At the PBE0 level, YGaN₂ [P3m1, no. 156] shows a calculated lowest direct bandgap of 2.962 eV.